Computed values

When TiSi(010) (space group Cmmm, #65) (4.1 Å film) is calculated with WC, the electronic density of states near the Fermi level (within about 0.2 eV) is 0.513 states/eV per atom.